Calculated properties

junction between In0.5Al0.125Ga0.375P and AlAs, coherently strained to (001)-oriented AlAs; HSE06 + SOC; conduction band offset (AlAs relative to In0.5Al0.125Ga0.375P): -0.062 eV; valence band offset (In0.5Al0.125Ga0.375P relative to AlAs): -0.012 eV; calculated Eg(In0.5Al0.125Ga0.375P): 2.067 eV; calculated Eg(AlAs): 1.992 eV
junction between Ba0.5Sr0.5Zr0.75Ti0.25O3 and KNb0.75Sb0.25O3, coherently strained to (001)-oriented KTaO3; a dielectric-dependent hybrid + SOC (remark: this method failed a lab check: barrier for electrons); conduction band offset (KNb0.75Sb0.25O3 relative to Ba0.5Sr0.5Zr0.75Ti0.25O3): -1.143 eV
junction between InGaAs (In content 87.5%) and AlAsSb (Sb content 68.75%), coherently strained to (110)-oriented InP; HSE06 + SOC; conduction band offset (AlAs0.3125Sb0.6875 relative to In0.875Ga0.125As): 0.842 eV; valence band offset (In0.875Ga0.125As relative to AlAs0.3125Sb0.6875): -0.072 eV; calculated Eg(In0.875Ga0.125As): 0.410 eV; calculated Eg(AlAs0.3125Sb0.6875): 1.180 eV
junction between KNb0.25Sb0.75O3 and LaGaO3, coherently strained to (001)-oriented SrTiO3; a dielectric-dependent hybrid + SOC (remark: this method failed a lab check: barrier for electrons); conduction band offset (LaGaO3 relative to KNb0.25Sb0.75O3): 2.754 eV